LAK on r2SCAN geometries run on amorphous InGaZnO4 (cooled at 270 K/ps), O atom (bonded to 1 In, 1 Ga and 1 Zn; 3.46 Å from the defect) at an O vacancy (charge +2; the missing O was bonded to 2 Ga and 1 Zn; nearest metals Ga at 2.1 Å, Ga at 2.7 Å, Zn at 2.7 Å, Ga at 3.4 Å and Zn at 3.9 Å) (remark: such values missed their lab check; a learned potential made the glass; the sign means little, as η is near 1) finished: ¹⁷O NMR quadrupolar coupling parameter C_Q = -2.37 MHz